First-principles data

| Compound | Symmetry | Case | Method | Energy relative to the unstrained cell [meV/atom] | Mean in-plane stress, positive in tension [GPa] |
|---|---|---|---|---|---|
| CClLaN₂ | P2₁/m, #11 | biaxially strained by -2.4% in the (001) plane | MACE-MPA-0 (machine-learned potential) | 13.61 | -5.784 |